DFT results

## amorphous WO3 with 4.1 OH/nm² (model of the native oxide on W), reaction Mo(C6H6)2 → C12H11Mo* + H* (by C-H scission), 1.46 nm² cell
HSE06-D3(BJ)//r2SCAN+rVV10 results
remark: not checked against measurements; a structure isn't fully relaxed; its electronic state is in doubt; one patch of a glass that a learned potential made; the path was followed in a higher electronic state
adsorbed-product state energy with respect to the isolated reactants: -0.46 eV

## gaseous Sr(OH), name: hydroxostrontium
ωB97M-V//ωB97X-D3(BJ) results
Sr 5s weight in the hole orbital created by vertical ionization: 88 %
proportion of the orbital vacated on vertical ionisation lying outside the occupied shells of the free atoms: 11 %
RMS radius of the orbital vacated by vertical ionization: 2.5 Å

## the reaction SiH4* + F* → SiH3* + HF* on Si-terminated tetragonal MoSi2(112)
RPBE//rev-vdW-DF2 results
remark: not checked against measurements
ΔrE for separately adsorbed species: 0.83 eV

## gas-phase reaction Zn(nBu)Cl → ZnCl + nBu
CCSD(T)//PBE0-D3(BJ) results
remark: the same calculation in ωB97M-V missed its lab check
DH_298 (bond dissociation enthalpy): 313.4 kJ mol⁻¹

## a shorted capacitor of tetragonal (P4mm) KNbO3 (001) between SrO-ended SrIrO3(001) electrodes, 17 cation planes thick, ending in NbO2, cubic perovskite SrIrO3 strained to fit the film, abrupt single-domain model, planes counted from the interface that the polarization points away from
r2SCAN+rVV10 results
remark: not checked against measurements
DOS at the Fermi level in cation layer 1: 0.013 per eV per cation
DOS at the Fermi level in cation layer 2: 0.00034 per eV per cation
DOS at the Fermi level in cation layer 3: 0.00062 per eV per cation
DOS at the Fermi level in cation layer 4: 2.7e-05 per eV per cation
DOS at the Fermi level in cation layer 5: 0.0033 per eV per cation
DOS at the Fermi level in cation layer 6: 0.00016 per eV per cation

## gas-phase dissociative electron attachment e⁻ + AsCl2(OtBu) → AsCl2 + OtBu⁻
r2SCAN-D4//ωB97X-D3(BJ) results
remark: not checked against measurements
thermodynamic energy threshold E_thr at 0 K: 1.23 eV

## wurtzite ZnO alloyed with Sr at 4.17% of the cation sites, stress-free, one quasi-random Zn46Sr2O48 cell
r²SCAN results
remark: not checked against measurements
lattice constant a: 3.264 Å
lattice parameter c: 5.239 Å

## strontium-doped tetragonal Hf0.5Zr0.5O2 (space group P42/nmc) with Sr on 6.25% of its cation sites and compensating vacancies on 3.12% of its O sites, clamped to the polar phase's (001) plane at -2% biaxial strain, in its own lowest orientation, one quasi-random Hf15Zr15Sr2O62 cell
r2SCAN+rVV10 results
remark: the tetragonal cell is distorted, and is tetragonal only on average
mean Z* of Sr: 2.62 e
mean Z* of Hf: 5.21 e
mean Z* of Zr: 5.33 e
mean Z* of O: -2.63 e

## rutile TiO2 (P42/mnm), Al on Ti's site next to a vacancy of O, charge +2, spin 1/2, about C1 symmetry, nucleus: Ti with 6 O at 1.87 to 2.18 Å, 2.18 Å from the atom with the most spin
HSE06 results
p-projected spin magnetization within the atom's PAW sphere: -0.002 electrons
integrated d spin density inside the atomic PAW sphere: -0.015 electrons

## NiSi (nickel monosilicide) (Pnma), vacancy-assisted titanium migration, on Ni's site, paired with a vacancy of Ni, axes b < a < c
RPBE on r2SCAN geometries results
remark: not checked against measurements; an upper bound; activation energies built on it missed their lab check
activation energy for migration in the [010] direction: 1.92 eV
upper-bound activation energy for migration in three dimensions: 2.39 eV
E_saddle,max (solute hops) − E_min (solute–vacancy pair): 0.85 eV

## CH3N/C54-TiSi2(111) (Si-terminated)
rev-vdW-DF2 results
shortest N-Si distance (adsorbate N, surface Si): 1.79 Å
shortest N-Ti distance (adsorbate N, surface Ti): 2.16 Å
intra-adsorbate C–H bond length: 1.10 Å
intra-adsorbate C–N bond length: 1.47 Å

## jacutingaite (HgPt2Se3), r2SCAN structure
r2SCAN + spin-orbit coupling + Boltzmann transport with a constant mean free path results
remark: not checked against measurements
orbital magnetoresistance with the field perpendicular to the current (three-axis average, field × mean free path = 100 T nm): 9.6 %
orbital magnetoresistance with the field perpendicular to the current (three-axis average, field × mean free path = 1000 T nm): 290 %
orbital Δρ/ρ (B ∥ I, three-axis average, Bℓ = 100 T nm): 3.3 %
orbital Δρ/ρ (B ∥ I, three-axis average, Bℓ = 1000 T nm): 34 %

## bare Rh(111) surface, surface Rh atom (bonded to 9 Rh, and to C of the adsorbate; level with the adsorbate-free surface's top heavy atom; one of 3 alike) beside reacted GaMe3 (split into CH3Ga (on Rh) and 2 × CH3 (on Rh)), coverage 1.01 per nm²
r2SCAN+rVV10 results
remark: other products may be lower
minimum bond distance r_min(Rh–Rh): 2.65 Å
d_max(Rh–Rh): 2.71 Å
distance from surface Rh to the bonded C atom of the adsorbate: 2.27 Å

## InGaZnO4 (IGZO) (P2/m), gallium vacancy complexed with tungsten substituting for indium, with its cations ordered, in its lowest form at each charge
HSE06 results
remark: the supercell may bias an open shell's anisotropy; not checked against measurements
shift of the defect formation energy on -1.5% hydrostatic volume change, q = +1, Fermi level pinned at the valence band maximum: 44 meV
shift of the defect formation energy on +1.5% hydrostatic volume change, q = +1, Fermi level pinned at the valence band maximum: -106 meV
formation energy at +2% (001) biaxial strain relative to the unstrained crystal, charge state +1, Fermi level at the valence band maximum: 7 meV
formation energy change ΔE_form at the VBM for defect charge +1 (uniaxial stress ∥ [100], -1% strain): -18 meV
formation energy change ΔE_form at the VBM for defect charge +1 (uniaxial stress ∥ [100], +1% strain): 8 meV

## cleavage of the Si-N bond in Si(NH2)2(OH)-NHSiH3 (Si3N4 cluster model) by aqueous HF in the presence of H3PO4, 3 further explicit waters, etchant at 1 mol/L, its parts already together, associative path
PBE0-D3(BJ)/SMD//B3LYP-D4 results
remark: this method missed its lab check; the vibrations don't confirm a saddle
ΔG of TS1 for Si-F bond formation at 25 °C with respect to the separate reactants: 8.4 kJ mol⁻¹

## decomposition of adsorbed CHNH to adsorbed CH and adsorbed NH on the Cu(111) surface
r2SCAN+rVV10//rev-vdW-DF2 results
remark: not checked against measurements
ΔrE for separately adsorbed species: 0.63 eV

## dissociation of CNH2* into CNH* and H* on N-terminated ε-TaN(10-11)
optB88-vdW//rev-vdW-DF2 results
remark: not checked against measurements
ΔrE for separately adsorbed species: -0.80 eV

## rutile cell of 8 TiO2 formula units with 1 Ti replaced with Y and 1 Li inserted interstitially, lowest arrangement found, stress-free, space group P1, the ideal rutile cell's axes a ≤ b, single domain at 0 K and fixed strain
r2SCAN+rVV10 with PBEsol's Born charges and ε∞ results
remark: this method missed its lab check; the cell is polar, so this may be a frozen ferroelectric's response; undoped rutile TiO2 comes out much too soft
secant permittivity along c between ±1 MV/cm: 77.9
change in c-axis polarization on applying 1 MV/cm along c with the stiffer polarity: 6.27 μC cm⁻²
capacitive energy density on charging to 1 MV/cm along +c or −c, whichever is dielectrically stiffer: 3.05 J/cm³
field-induced polarisation along c at 1 MV/cm, softer sense: 7.35 μC cm⁻²
dielectric energy storage density at 1 MV/cm along the more polarizable of the +c and −c directions: 3.78 J/cm³

## scandium-doped tetragonal HfO2 (space group P42/nmc) with Sc on 6.25% of its cation sites and compensating vacancies on 1.56% of its O sites, clamped to the polar phase's (111) plane at +3% biaxial strain, in its own lowest orientation, one quasi-random Hf30Sc2O63 cell
LDA results
remark: not checked against measurements; the tetragonal cell is distorted, and is tetragonal only on average
minimum pseudocubic lattice parameter: 5.053 Å
intermediate pseudocubic lattice parameter: 5.056 Å
largest of the three pseudocubic cell lengths: 5.160 Å

## MoO2Br2 adsorbed on Mo(110) with an Br precoverage of 5.3 nm⁻², 1.12 nm² cell
r2SCAN+rVV10//rev-vdW-DF2 results
remark: the same calculation in rev-vdW-DF2 missed its lab check on clean surfaces; the layer rearranges into a higher form than its reference, and a lower one may exist; it may split as it lands
weakening of adsorption relative to the clean surface (positive if weaker): 1.91 eV

## F⁺ fragment ion production via e⁻ + BFCl2 → BCl2 + F⁺ + 2e⁻ in the gas phase
r2SCAN-D4//ωB97X-D3(BJ) results
remark: not checked against measurements
thermodynamic energy threshold E_thr at 0 K: 24.44 eV

## bare monoclinic ZrO2(-111), ordered monolayer of the thiol C8H18S (R-SH → RS* + H*, R = octyl, H* on a surface anion)
rev-vdW-DF2 results
remark: not checked against measurements; a small difference, which magnifies errors; at one density or more, protons moved, so the layer isn't quite the equation's product
ΔE per added molecule (2.25 → 4.51 molecules/nm², ΔE < 0 favorable): -1.3 eV

## Al solute atom at the [0001]-tilt Σ7 (21-30) symmetric GB in hexagonal close-packed Ru, substituting for Ru 1.1 Å from the boundary plane, one solute atom per 0.61 nm²
r²SCAN results
remark: this method missed its lab check
energy of the segregated solute minus that of the solute on a substitutional site in bulk Ru: -0.36 eV

## cubic diamond (carbon), substitutional zinc dopant, charge -2
r²SCAN results
distance between Zn and its 4 nearest C neighbours: 1.79 Å
Zn–C bond-stretching stiffness for each of the 4 C atoms closest to Zn: 22.3 eV/Å²

## the reaction Ir(CH2CHCHCH2)(Cp)* → Ir(Cp)* + CH2CHCHCH2* on Ir(211)
r2SCAN+rVV10//rev-vdW-DF2 results
remark: this method puts whole depositions too far uphill
ΔrE for separately adsorbed species: -1.88 eV

## S adsorbed on clean RuAl(110), coverage 16.0 nm⁻², removal of one surface atom as Ru(g), 1.00 nm² cell
r2SCAN+rVV10 results
remark: not checked against measurements; a rebuilt layer, which a real surface needn't reach; an upper bound; r2SCAN+rVV10's magnetism here may be an artefact
E_rem, lowest value among the sites found, any ligands sourced from the surface: 7.49 eV

## the gas-phase reaction SiH3(OEt) → SiH2 + EtOH
r2SCAN-D4//PBE0-D3(BJ) results
remark: not checked against measurements; the saddle lies below the separated products
Δ‡H at 298 K (one step): 299.6 kJ mol⁻¹

## o-hafnium dioxide (Pca21), silicon substituting for hafnium, charge +1, spin 1/2, about C1 symmetry, nucleus: Si with 6 O at 1.78 to 1.87 Å, part of the defect, 1.78 Å from the atom with the most spin
HSE06 results
remark: the electron may be partly the host's own
net spin within the atom's Voronoi cell: -0.013 electrons
net s-electron spin within the atom's projector augmented-wave sphere: -0.004 electrons
p-projected spin magnetization within the atom's PAW sphere: -0.008 electrons
integrated d spin density inside the atomic PAW sphere: -0.003 electrons

## sinoite (disilicon dinitride oxide), ruthenium substituting for silicon
HSE06 results
300 K emission peak width (FWHM) for capture of a VBM hole by the -1 charge state: 0.75 eV

## Σ5 (310)[001] symmetric tilt GB in CsCl-type NiAl with Ag on Ni sites, 3.86 solute atoms per nm²
r²SCAN results
shortest Ag-Al contact: 2.71 Å
shortest Ag-Ni contact: 2.84 Å
shortest Ag–Ag interatomic distance: 2.86 Å
increase in normal expansion over the pure, solute-free grain boundary: 0.22 Å

## gas-phase protolysis Rh(cod)Cp + HCl → Rh(cod)Cl + CpH, cod: 1,5-cyclooctadiene
transition-state theory with Eckart tunneling on r2SCAN-D4//ωB97X-D3(BJ) results
remark: the same calculation in ωB97M-V missed its lab check on rates
decadic logarithm of the reaction rate constant in cm³ per molecule per second at 100 °C in the high-pressure limit: -22.7
decadic logarithm of the reaction rate constant in cm³ per molecule per second at 200 °C in the high-pressure limit: -20.8
decadic logarithm of the reaction rate constant in cm³ per molecule per second at 300 °C in the high-pressure limit: -19.5
decadic logarithm of the reaction rate constant in cm³ per molecule per second at 400 °C in the high-pressure limit: -18.6

## RhSi (rhodium silicide) (Pnma), off-center O on the Si site
LAK + defect scattering theory results
remark: not checked against measurements; only the initial slope, as a whole at.% may add far less
Δρ0,avg/c in the dilute limit: 312 μΩ cm per at.%